{"formula": "alpha-TiCl3", "sg": "R-3", "case": "neutral Ti interstitial, 32-atom cell", "xc": "PBE+D3(BJ)", "largest displacement of a host atom [angstrom]": 0.298}
{"formula": "Nb2YLaO8", "sg": "C2", "case": "neutral oxygen interstitial, 24-atom cell", "xc": "PBEsol", "largest displacement of a host atom [angstrom]": 0.707}
{"formula": "NbTa2C3", "sg": "I4/mmm", "case": "neutral carbon interstitial, 30-atom cell", "xc": "PBE", "largest displacement of a host atom [angstrom]": 0.345}
{"formula": "C15 HfFe2", "sg": "Fd-3m", "case": "neutral O interstitial, 24-atom cell", "xc": "PBE", "largest displacement of a host atom [angstrom]": 0.296}
{"formula": "Ge2InSbSe5", "sg": "P3m1", "case": "neutral germanium interstitial, 36-atom cell", "xc": "rev-vdW-DF2", "largest displacement of a host atom [angstrom]": 0.541}
{"formula": "BiSb3Se6", "sg": "Cm", "case": "neutral O interstitial, 30-atom cell", "xc": "PBE+D3(BJ)", "largest displacement of a host atom [angstrom]": 0.523}
{"formula": "tau-Co21Zr2B6", "case": "neutral oxygen interstitial, 29-atom cell", "xc": "PBE", "largest displacement of a host atom [angstrom]": 0.190}
{"formula": "Hf3Si3N8", "sg": "R3", "case": "neutral copper interstitial, 28-atom cell", "xc": "PBEsol", "largest displacement of a host atom [angstrom]": 0.242}
{"formula": "Mo3B2", "sg": "P4/mbm", "case": "neutral boron interstitial, 30-atom cell", "xc": "PBE", "largest displacement of a host atom [angstrom]": 0.378}
{"formula": "AlGaSc2O6", "sg": "R3", "case": "neutral aluminum interstitial, 40-atom cell", "xc": "PBEsol", "largest displacement of a host atom [angstrom]": 0.836}
{"formula": "ordered Ga0.5Al0.5N", "sg": "P3m1", "case": "neutral hydrogen interstitial, 36-atom cell", "xc": "PBEsol", "largest displacement of a host atom [angstrom]": 0.454}
{"formula": "B3 ZnO", "case": "neutral lithium interstitial, 32-atom cell", "xc": "PBEsol", "largest displacement of a host atom [angstrom]": 0.144}
{"formula": "ordered Hf0.75Zr0.25N", "sg": "Cm", "case": "neutral carbon interstitial, 40-atom cell", "xc": "PBE", "largest displacement of a host atom [angstrom]": 1.505}
{"formula": "Al5PAs3Sb", "sg": "Cm", "case": "neutral Li interstitial, 30-atom cell", "xc": "PBE", "largest displacement of a host atom [angstrom]": 0.167}
{"formula": "Pd3PtSiGe3", "sg": "Pm", "case": "neutral germanium interstitial, 32-atom cell", "xc": "PBE", "largest displacement of a host atom [angstrom]": 2.066}
{"formula": "Sn6CuAu5", "sg": "R-3", "case": "neutral nitrogen interstitial, 24-atom cell", "xc": "r²SCAN", "largest displacement of a host atom [angstrom]": 0.470}
{"formula": "TeSe", "sg": "C2", "case": "neutral H interstitial, 36-atom cell", "xc": "PBE", "largest displacement of a host atom [angstrom]": 0.332}
{"formula": "face-centered cubic Mg", "case": "neutral magnesium interstitial, 27-atom cell", "xc": "PBEsol", "largest displacement of a host atom [angstrom]": 0.395}
{"formula": "Al2Ga3BAsSb5", "sg": "P1", "case": "neutral hydrogen interstitial, 24-atom cell", "xc": "LDA", "largest displacement of a host atom [angstrom]": 0.553}
{"formula": "ordered Si0.5Ge0.5", "sg": "P3m1", "case": "neutral germanium interstitial, under +1.5% of biaxial strain in the (0001) plane ({111} on the underlying cubic axes), 24-atom cell", "xc": "PBEsol", "largest displacement of a host atom [angstrom]": 1.407}
{"formula": "ordered Mg0.5Zn0.5O", "sg": "P-4m2", "case": "neutral hydrogen interstitial, 32-atom cell", "xc": "PBEsol", "largest displacement of a host atom [angstrom]": 0.295}
{"formula": "LaKO2", "sg": "R-3m", "case": "neutral lanthanum interstitial, 28-atom cell", "xc": "PBEsol", "largest displacement of a host atom [angstrom]": 0.988}
{"formula": "WHfC", "sg": "P3m1", "case": "neutral oxygen interstitial, 27-atom cell", "xc": "r²SCAN", "largest displacement of a host atom [angstrom]": 2.119}
{"formula": "AlGa4YN6", "sg": "Cm", "case": "neutral aluminum interstitial, 36-atom cell", "xc": "r²SCAN", "largest displacement of a host atom [angstrom]": 0.439}